First-principles data

Crystal	Space group	Case	Method	Ionization potential [eV]
Pb4S2SeTe	R3m	(11-20) surface, 8.8 Å film	BLYP	4.35